Simulation summary

[r²SCAN] amorphous oxide with a metal composition of In:Ga:Zn = 1:2:1, O atom (bonded to 1 In and 2 Ga; 3.88 Å from the defect) at an O vacancy holding two H (charge 0; as two H on metals; the missing O was bonded to 1 In, 1 Ga and 1 Zn; nearest metals Zn at 1.8 Å, Ga at 2.1 Å, In at 2.6 Å, Ga at 3.1 Å and Ga at 3.2 Å) (remark: such values missed their lab check; a learned potential made the glass): quadrupole coupling C_Q of ¹⁷O = 5.39 MHz, field-gradient asymmetry η = 0.48
[harmonic transition-state theory on rev-vdW-DF2] CNH2* → NH2* + C* on Al/Cu-terminated θ-CuAl2(101) (remark: this method missed its lab check on barriers; the surface itself rearranges): log10 of the backward rate constant in s⁻¹ (300 °C, per site at unit coverages) = -0.1
[ωB97X-D3(BJ)] gas-phase reaction Ti(N(CH3)2)4 + cyclo[NHSiH2NHSiH2] → Ti(NHSiH2NHSiH2N(CH3)2)(N(CH3)2)3, second reactant: a molecular model of a silazane ring of two Si; surface modeled: silicon nitride: Hirshfeld charge on the Ti in the product = 0.52 e, Hirshfeld charge on the Si at the reaction site in the product = 0.39 e
[PBEsol] clean Ir(111), band of the umbrella of CH3 bonded to Si (2 modes per cell) at the reacting site after the step SiMe3* → SiMe2* + Me* (earlier: SiMe3(NMe2) dissociates at its bond to NMe2), 1.0 nm² surface cell (remark: such values missed their lab check in r2SCAN+rVV10; the product may have lower forms): harmonic wavenumber (intensity-weighted mean) = 1184 cm-1
[r²SCAN] Ti-doped In2O3 (Ia-3, 4.8×10²⁰ cm⁻³, 1.56% of In sites substituted), periodically repeated neutral dopants, site with 6 O neighbors and point symmetry 2, r2SCAN lattice constants of the pristine host, no SOC (remark: the same calculation in HSE06 missed its lab check; another form is close in energy, and other methods may prefer it): calculated change in the band gap (undoped host with as many electrons in jellium) = -0.009 eV, rise of the absorption edge (undoped host with as many electrons in jellium) = 0.846 eV, optical effective mass (undoped host with as many electrons in jellium) = 0.329 m_e, unscreened plasma energy (undoped host with as many electrons in jellium) = 1.41 eV
[HISS] complex of F with a Ge dangling bond (three Ge neighbors) in the vicinity of the Ge(001)/GeO2 interface, Ge side of interface 2, d = 1.5 Å (remark: one site in one model; the site was built around H, so may be tight; a lower structure may be missing; not checked against measurements): passivation reaction energy (negative if exothermic) exchanging atoms with F2 molecules (Fermi level at mid-gap of Ge) = -3.83 eV, passivation reaction energy (negative if exothermic) from HF, releasing 1/2 H2 (Fermi level at mid-gap of Ge) = -0.78 eV
[r2SCAN+rVV10] amorphous SiBCN with 8% H (modelled as Si28B24N54C8H10), reaction B-C + CH3OH → B-OCH3 + H-C of one molecule with one B-C bond, at one 1.55 Å bond picked as typical, with the attacked B bonded to 2 N and 1 C, and the leaving C to 2 B and 2 Si at angles of 99°, 111° and 118° to the bond (remark: the glass is a bond-switching model; this glass's gap and easiest reactions may be those of defects): zero-point correction to the energy of the molecule beside the bond before it reacts (relative to the free gas and the empty glass) = 0.06 eV, zero-point correction to the transition-state energy (relative to the free gas and the empty glass) = -0.06 eV, zero-point correction to the reaction energy (from the free gas and the empty glass) = 0.10 eV
[RPBE ΔSCF on r2SCAN+rVV10 geometries] clean Cu(100), surface Cu atom (bonded to 8 Cu, and to Cl of the adsorbate; 0.1 Å above the adsorbate-free surface's top heavy atom; one of 3 alike) beside reacted HCl (split into Cl (on Cu) and H (on Cu)), 0.99 nm⁻² coverage (remark: other products may be lower): core-level Cu 2p3/2 binding energy (from the Fermi level, calibrated to one measured line) = 932.49 eV, core-level Cu 2p3/2 binding-energy shift (relative to the substrate's own line) = -0.32 eV